First-principles data

At the DFT-r2SCAN level, O vacancy with 2 added F atoms near the amorphous SiO₂/amorphous InGaZnO₄ interface (depth in a-InGaZnO₄ = 0.8 Å, relative to interface 1) (remark: one site in one model; a lower structure may be missing; includes a wider rearrangement of the stack; not checked against measurements) shows an E_b (positive = bound) vs. 2 isolated interstitial F atoms 3.8 Å into a-SiO₂, E_F at the VBM of a-InGaZnO₄ of 4.03 eV.